First-principles data

[r2SCAN] NbZrO4 in P4/mmm: electronic DOS in a window of about ±0.2 eV centered on the Fermi energy = 0.751 states/eV per atom